Simulation summary

Compound  Space group  System  Functional  Remark  Result
Ni(CO)3(N2)(g) dissociating to Ni(CO)3(g) and N2(g)  -  -  r2SCAN-D4//ωB97X-D3(BJ)  not checked against measurements  bond dissociation energy at 0 K 0.49 eV
amorphous Ga-Zn-O with Ga:Zn = 2:1  -  O atom (bonded to 2 Ga and 1 Zn; 2.86 Å from the defect) at an O vacancy holding one H (charge +1; as H on metal; the missing O was bonded to 3 Ga; nearest metals Ga at 1.8 Å, Ga at 2.0 Å, Ga at 2.3 Å, Ga at 3.3 Å and Zn at 3.4 Å)  HSE06 on r2SCAN geometries  such values missed their lab check; a learned potential made the glass  quadrupole coupling C_Q of ¹⁷O 5.76 MHz
CoSi2  Fm-3m  free-standing 3.99 nm thick (111) film, 39 atomic layers, both faces Si-terminated and cut 0.77 Å above the next Co layer, 300 K, current along [10-1], by projection on atomic spheres  r2SCAN  -  share of the ballistic conductance (layer 13 from the top, Si) 0.7 %; share of the ballistic conductance (layer 14 from the top, Co) 5.5 %; share of the ballistic conductance (layer 15 from the top, Si) 0.8 %; share of the ballistic conductance (layer 16 from the top, Si) 0.8 %; share of the ballistic conductance (layer 17 from the top, Co) 5.7 %; share of the ballistic conductance (layer 18 from the top, Si) 0.7 %
gas-phase reaction Si(CH3)3(N(CH3)2) + Si(OH)(OSiH3)3 → Si(CH3)3(OSi(OSiH3)3) + HN(CH3)2  -  second reactant: a molecular model of a lone silanol; surface modeled: silica  ωB97M-V//ωB97X-D3(BJ)  -  Eckart tunneling factor at the highest transition state (100 °C) 1; Eckart tunneling factor at the highest transition state (200 °C) 1; Eckart tunneling factor at the highest transition state (300 °C) 1; Eckart tunneling factor at the highest transition state (400 °C) 1
alpha-alumina  R-3c  Fe interstitial (Fe_i), charge +1, spin 3/2, about Ci symmetry, nucleus: Al with 6 O at 1.84 to 1.98 Å, 3.69 Å from the atom with the most spin, mean of 2 alike  HSE06  -  quadrupole coupling eQVzz/h of ²⁷Al -2.69 MHz; field-gradient asymmetry η 0.81; net spin on the atom (in its Voronoi cell) 0.002 electrons; net p spin on the atom (in its PAW sphere) 0.001 electrons
gaseous GeMe3(OiPr)  -  name: isopropoxytrimethylgermane  ωB97M-V//ωB97X-D3(BJ)  -  O 2p share of the orbital emptied by vertical ionization 61 %; C 2p share of the orbital emptied by vertical ionization 30 %; root-mean-square radius of the orbital emptied by vertical ionization 1.8 Å
otherwise H-covered Si(001)-2×1, with its top layer of Ge  -  band of the antisymmetric stretch of H bonded to B and Ge (mixed with the symmetric stretch of H bonded to B and Ge; one mode per cell) at the reacting site after the step B2H6(g) → BH3* + BH3(g) (at the two atoms of one dimer (bare Ge and bare Ge)), 2.4 nm² cell  rev-vdW-DF2  the product may have lower forms  harmonic wavenumber 1389 cm-1
(0001)-oriented wurtzite Ga0.67Sc0.33N between short-circuited tantalum-terminated TaN(111) electrodes  -  8 cation planes thick, ordered alloy with zigzag chains of the rarer cation, rock-salt TaN strained to fit the film, single domain  RPBE on r2SCAN+rVV10 geometries  not checked against measurements; the electrode is strained by up to 6.5%; an interface reacted  out-of-plane electric field in the film (negative if it opposes the polarization) -3.8 MV/cm
hexagonal gallium nitride  -  Na substituting for Ga (Na_Ga), charge +1, spin 3/2, about C3v symmetry, nucleus: Ga with 4 N at 1.91 to 1.96 Å, 3.35 Å from the atom with the most spin, mean of 3 alike  r2SCAN on HSE06 geometries  -  quadrupole coupling eQVzz/h of ⁶⁹Ga -10.0 MHz; net spin on the atom (in its Voronoi cell) -0.003 electrons
surface obtained by adsorbing 7.8 HBr per nm² on the bare (101) face of anatase TiO2  -  1.16 nm² cell  RPBE//r2SCAN+rVV10  a rebuilt layer, which a real surface needn't reach  shift of the vacuum level from the unmodified surface (against the potential deep in the slab) 0.97 eV
amorphous In-Ga-Zn-O (In:Ga:Zn = 2:3:1)  -  O atom (neighbours Ga at 1.88 Å (which has 5 O), Ga at 1.89 Å (4 O), Zn at 2.10 Å (4 O), Zn at 2.12 Å (6 O)), defect-free, quenched sample 1  r2SCAN  not checked against measurements; a learned potential made the glass  initial-state O 1s binding-energy shift (relative to its element's mean in the defect-free film) -0.12 eV
Ni2Al3  P-3m1  H trapped at a vacancy of Ni, H next to 2 Al  r2SCAN+rVV10 on rescaled r2SCAN geometries  not checked against measurements  binding energy of interstitial H to the vacancy (positive if they attract, without zero-point energy) 0.31 eV; binding energy of interstitial H to the vacancy (positive if they attract, with zero-point energy from r2SCAN) 0.36 eV
nickel–hafnium neutral-atom pair in isolation  -  lowest electronic state found, spin-unrestricted  scalar-relativistic r2SCAN  -  net number of unpaired spins (0.3 Å apart) 4; net number of unpaired spins (0.35 Å apart) 4; net number of unpaired spins (0.4 Å apart) 4; net number of unpaired spins (0.45 Å apart) 4; net number of unpaired spins (0.5 Å apart) 4; net number of unpaired spins (0.6 Å apart) 4
the aqueous cleavage of the Si-N bond of Si(OH)3-N(SiH3)2 (a cluster model of silicon nitride) by two HF  -  3 further explicit waters, etchant at 1 mol/L, its parts already together, an alternative to the lowest path found, associative path  r2SCAN-D4/SMD//B3LYP-D4  this method missed its lab check; ωB97M-V's Si-N barriers are far below those from measured etch rates  Gibbs energy barrier at 25 °C (largest rise from the reactants or any minimum reached first) 68.2 kJ/mol
the reactant complex of the gas-phase ligand exchange WH2Cp2 + Al(CH3)3 → WH2(CH3)Cp + Al(CH3)2Cp  -  singlet  ωB97X-D3(BJ)  -  W-C distance (bond that the reaction breaks) 2.25 Å; W-C Mayer bond order (bond that the reaction breaks) 2.55; Al-C distance (bond that the reaction breaks) 2.01 Å; Al-C Mayer bond order (bond that the reaction breaks) 1.05; W-C distance (bond that the reaction forms) 3.89 Å; W-C Mayer bond order (bond that the reaction forms) 0.00
free-standing rock-salt (Fm-3m) MgO(100) slab with 8 cation layers  -  2×2 cell, with 4 H2O taken up on each face per 35 Å² cell  PBEsol on r2SCAN+rVV10 geometries  not checked against measurements; sensitive to the arrangement of H  magnitude of the difference between its faces' vacuum levels 0.00 eV
amorphous In-Ga oxide (In:Ga = 1:1)  -  O atom (bonded to 2 In and 1 Ga; to 2 In and 2 Ga without the defect; 3.46 Å from the defect) at interstitial H (charge -1; as a hydroxyl; nearest metals In at 2.4 Å, Ga at 2.5 Å, In at 2.5 Å, In at 2.7 Å and Ga at 3.0 Å)  r2SCAN  not checked against measurements; a learned potential made the glass; metals trap two of the electrons, and in HSE06 such forms are almost never as stable as charge +1; includes a lasting rearrangement of the glass; without the cell's charged background, about 0.2 eV higher per unit of positive charge; with the core hole its sign may differ  initial-state O 1s binding-energy shift (relative to its element's mean in the defect-free film) -0.73 eV; initial-state O 1s binding-energy shift (relative to the same atom without the defect) -0.55 eV
(100) face of bare copper  -  ordered monolayer of the alkyne C6H10 (R-C≡CH → RCC* + ½ H2, R = butyl), 4.51 molecules per nm², 2 per cell  rev-vdW-DF2  not checked against measurements  reaction energy per molecule (from the uncoated surface and the gas, negative if favourable) -1.32 eV; reaction energy per area (from the uncoated surface and the gas, negative if favourable) -6.0 eV/nm²; work function of the uncoated surface 4.81 eV
clean (110) surface of molybdenum  -  O atom (bonded to H and C, and to Mo of the surface) of intact adsorbed BuOH, coverage 0.89 per nm²  PBEsol ΔSCF on r2SCAN+rVV10 geometries  its lab check passed, but had no case like this  core-level O 1s binding energy (from the Fermi level, calibrated to one measured line) 533.47 eV
HfZrO4  P21  interstitial B, an ordered alloy  r2SCAN  -  distance from the B atom to its nearest neighbour, O (charge +1) 1.45 Å; distance from the B atom to its nearest neighbour, O (charge -1) 1.47 Å
α-quartz SiO2(0001) with 9.7 F per nm²  -  etch step (*O)2SiF2 + H2O(g) → (*O)SiF2(OH) + *OH (H2O breaking the Si-O back bond), 1.44 nm² cell  r2SCAN+rVV10  -  Si-O distance at the transition state (a bond that the reaction forms) 1.74 Å; O-H distance at the transition state (a bond that the reaction forms) 1.29 Å; O-H distance at the transition state (a bond that the reaction breaks) 1.15 Å; Si-O distance at the transition state (a bond that the reaction breaks) 2.00 Å; lower bound on the transition state's imaginary frequency 872 cm-1
H-transfer step from adsorbed CH3CH2CH2CH2 to the Ir(111) surface, CH3CH2CH2CH2* → CH3CH2CH2CH* + H*  -  -  harmonic transition-state theory on optB88-vdW//rev-vdW-DF2  the same calculation in rev-vdW-DF2 missed its lab check on barriers  log10 of the forward rate constant in s⁻¹ (200 °C) 9.1; log10 of the forward rate constant in s⁻¹ (300 °C) 9.8; log10 of the forward rate constant in s⁻¹ (400 °C) 10.3; log10 of the backward rate constant in s⁻¹ (300 °C, per site at unit coverages) 8.2
wz-AlN:Zn,Sn with 8.33% Zn and 8.33% Sn as percentages of all cation sites  -  stress-free, one quasi-random Al40Zn4Sn4N48 cell  r2SCAN+rVV10  -  effective coordination number of Al 4.0; mean bond length of Al 1.893 Å; effective coordination number of Zn 4.0; mean bond length of Zn 2.030 Å; effective coordination number of Sn 4.0; mean bond length of Sn 2.042 Å
the reaction Mo(N(CH3)2)2* → Mo(CH3NCH2)(N(CH3)2)* + H* on Si-terminated hexagonal MoSi2(10-11)  -  -  rev-vdW-DF2  the barrier may be too low, as DFT didn't follow the whole path  C-H distance in the transition state (breaking bond) 1.57 Å; magnitude of the transition state's imaginary frequency (rigid slab) 872 cm-1; net Bader charge on the adsorbate in the transition state -0.17 e; zero-point correction to the forward barrier -0.14 eV